DFT results

Q: What does LDA give for Bi substituting for Mg in Cs3MgH5 [I4/mcm] (1 in 4) (remark: doubtful: it includes the strain energy of another functional's geometry)?
A: The substitution energy E_sub is 2.9 eV.

Q: What does r2SCAN give for Sr substituting for La (site 1 of 2) in La6PtSe5 [C2/m] (1 in 18)?
A: The electronic density of states near the Fermi level (within about 0.4 eV) is 0.611 states/eV per atom.

Task: estimate the PET-OMat-S (machine-learned potential) result for Pt-site Ag in CoPt2Ni9 [P4/mmm, #123] (1 in every 8 substituted).
Answer: substitution energy E_sub 1.0 eV

Q: What does HISS give for wurtsalt ZnZrN2(11-20) [P3m1, #156] (slab thickness = 6.5 Å)?
A: The electron affinity (EA) is 1.5 eV.

Task: estimate the HSE06 result for a neutral I vacancy (next to 3 Ge) in a sheet of SrGe2I6 (27-atom cell, from the pure elements) (remark: doubtful: it includes the strain energy of another functional's geometry).
Answer: E_f 2.4 eV

Task: estimate the HSE06 result for Pd(0001) [R-3m, #166] (slab thickness = 4.5 Å) (remark: doubtful: it includes the strain energy of another functional's geometry).
Answer: surface energy γ 1.2 J m-2
When Pd (fcc, Fm-3m) is measured, the mean surface energy is 2.1 J/m².

Q: What does PBEsol+DMFT give for Mn-site Re in ScMnGe [P4/nmm, #129] (1 in every 8 substituted)?
A: The max. long-lived d moment (PM state) is 2.493 Bohr magnetons and the maximum instantaneous local moment of a d shell is 2.941 Bohr magnetons.

Task: estimate the PBEsol result for Ag3Cu4 [P1].
Answer: electronic density of states near the Fermi level (within about 0.4 eV) 0.291 states/eV per atom